Calculated properties

Task: estimate the rev-vdW-DF2//r2SCAN+rVV10 result for the etch step (*O)SiF3 + ClF3(g) → *OClF2 + SiF4(g) (ClF3 breaking the last Si-O back bond; once the site has reacted with 2 HF) on amorphous SiO2 with 4.1 F per nm² (at the Si that starts bonded to F at 1.56, F at 1.57, F at 1.57 and O at 1.60 Å, whose 1.60 Å bond breaks, 1.45 nm² cell) (remark: not checked against measurements; one patch of a glass that a learned potential made; one site of one small amorphous model; the surface is metastable, as it has a lower form).
Answer: energy change on adsorption of the intact reactant (negative if bound) -0.46 eV, ΔE (separated reactants → separated products) 0.36 eV, energy of reaction for the most favourable site examined, with reactants and products at infinite separation -0.65 eV and ΔE (separated reactants → adsorbed products) 0.04 eV

Task: estimate the r2SCAN with HSE06 band edges result for Pd substituting for Zr (PdZr) in ordered Hf0.5Zr0.5O2 (Cmmm, no. 65) (remark: a further charge may be stable).
Answer: highest stable charge state 0.00 e and q_min (lowest stable charge state) -4 e

Task: estimate the transition-state theory on HSE06-D3(BJ)//r2SCAN+rVV10 result for the reaction Ge-H* + Zr(NMe2)4 → Ge-Zr(NMe2)3* + HNMe2 (ligand exchange on a hydrogen-ended surface) on 2×1-reconstructed Ge(100) with each dimer atom terminated by one H (slab model with a 1.28 nm² lateral cell) (remark: not checked against measurements).
Answer: lg(k/s⁻¹), adsorbed state → TS, at 100 °C 8.7, lg(k/s⁻¹), adsorbed state → TS, at 200 °C 9.5, lg(k/s⁻¹), adsorbed state → TS, at 300 °C 10.1 and lg(k/s⁻¹), adsorbed state → TS, at 400 °C 10.4

Q: What does transition-state theory on r2SCAN+rVV10 give for one triplet O2 molecule in a-SnO2 (at one cell's bottleneck, in a ring of 6 Sn and 6 O atoms, centred 1.28 Å from the nearest atom of the undisturbed glass, closest contact O to O 2.15 Å) (remark: not checked against measurements; a learned potential made the glass; bonds of the glass change; the search can miss sites where the gas takes an electron or reacts; a lower path may be missing; the top is approximate, as no saddle converged; uncertain by an order of magnitude or more; a real film may be far more permeable)?
A: The base-10 logarithm of the gas permeability of that cell in mol/(m·s·Pa) at 25 °C in the dilute limit is -86.4, the base-10 logarithm of the gas permeability of that cell in mol/(m·s·Pa) at 200 °C in the dilute limit is -60.4 and the base-10 logarithm of the gas permeability of that cell in mol/(m·s·Pa) at 400 °C in the dilute limit is -47.1.

Q: What does transition-state theory on r2SCAN+rVV10 give for the reaction As (adatom) + P (top layer) → As (top layer) + P (adatom) (an adatom's exchange into the top layer) on clean InP(110) (1.47 nm² cell) (remark: not checked against measurements)?
A: The lg(k/s⁻¹) at 400 °C is 7.6, the lg(k/s⁻¹) at 550 °C is 8.6 and the lg(k/s⁻¹) at 700 °C is 9.2.

Q: What does LAK on r2SCAN geometries give for an H atom (neighbours Zn at 1.64 Å (which has 2 O), In at 1.91 Å (6 O); nearest O at 2.35 and 2.39 Å) at an O vacancy with one H 2.3 Å away (charge -1; as H on metal; the missing O was bonded to 1 In and 2 Zn; the metals nearest to the vacant site are Zn at 1.5 Å, Zn at 1.6 Å, In at 1.8 Å, In at 3.0 Å and In at 3.7 Å) in a-InZnO (In:Zn = 5:1) (remark: such values missed their lab check, which had only other elements; a learned potential made the glass; it may ionize in a larger cell; metals trap two of the electrons, and in HSE06 such forms are almost never as stable as charge +1)?
A: The C_Q(²H) is 0.069 MHz and the asymmetry parameter of the nuclear quadrupole interaction is 0.34.

Task: estimate the PBEsol at r2SCAN's lattice result for F substituting for O (FO) in sapphire (Al2O3) (charge -1, C1 symmetry, atom: the defect's F, with 2 Al as neighbours).
Answer: Einstein wavenumber ν̃_E in the stiffest direction with the remaining atoms held fixed 515 cm^-1

Q: What does G0W0@ωB97X-D3(BJ)//ωB97X-D3(BJ) give for gaseous IrCl2(OH) (name: dichloro(hydroxo)iridium) (remark: not checked against measurements; a ground state's spin is unsure)?
A: The binding energy of occupied level 13 counted down from the HOMO, degenerate levels counted once is 32.0 eV.

Task: estimate the PBEsol on r2SCAN geometries result for substitutional Fe on the Cu site at the maximum of the generalized stacking fault energy (GSFE) curve for 1/2[1-10] slip on the (110) plane in Cu (Fm-3m, no. 225) (remark: not checked against measurements).
Answer: segregation energy at the site closest to the fault plane (negative = bound) 0.089 eV

Q: What does HSE06 on r2SCAN geometries give for an O atom (bonded to 2 In and 1 Ga; 2.63 Å from the defect) at an O vacancy (charge 0; the missing O was bonded to 1 In and 2 Ga; nearest metals Ga at 1.6 Å, In at 1.7 Å, Ga at 1.9 Å, Ga at 3.0 Å and Ga at 3.4 Å) in a-InGaO (In:Ga = 1:2) (remark: such values missed their lab check; a learned potential made the glass)?
A: The ¹⁷O QCC (C_Q) is 5.78 MHz.

Q: What does r2SCAN+rVV10 give for the reaction Hf(dmpe)* + 4 Cl* → Hf vacancy + HfCl4(dmpe)(g) (dmpe = 1,2-bis(dimethylphosphino)ethane) at a top Hf atom (originally bonded to 4 O and 3 Cl) on HfO2(-111) (monoclinic, chlorinated surface, 9.2 Cl/nm²) (periodic surface cell, 1.31 nm² in area) (remark: not checked against measurements; includes the strain of a crowded layer; may include a rearrangement of the surface)?
A: The desorption energy (E_des) of the etch product is 1.72 eV.

Q: What does r2SCAN+rVV10 give for Ti-doped m-Hf0.75Zr0.25O2 (P21/c), 6.25 cat% Ti (zero stress, one Hf23Zr7Ti2O64 special quasirandom structure (SQS))?
A: The mean Born dynamical charge of Ti is 5.09 e, the mean Born dynamical charge of Hf is 5.19 e, the mean Born dynamical charge of Zr is 5.25 e and the mean Born dynamical charge of O is -2.60 e.